Calculated properties

At the r²SCAN level, ZnCu$_{2}$Ni [C2/m] shows an average Bader volume per Ni atom of 11.8 Å³, an average Bader volume per Cu atom of 11.5 Å³ and an average Bader volume per Zn atom of 11.4 Å³.
At the r²SCAN shifted to the HSE06 gap level, Ga$_{4}$HgP$_{4}$Se [R3m] shows a theoretical offset of the absorption onset above the band gap of 0.13 eV, a photon energy hν at the 10 per micron onset of direct absorption of 2.62 eV, a coefficient of direct absorption for 589 nm light of 2.1 per μm and an ideal solar conversion efficiency of a 0.5 micron thick PV cell without phonon-assisted absorption of 24.7 %.